triclinic Zn4HgTeS4 (#1) by r2SCAN-L (remark: doubtful: it includes the strain energy of another functional's geometry) -> mixing enthalpy with respect to I-4 HgZn4S5 and I-4 HgZn4Te5 21.77 meV/atom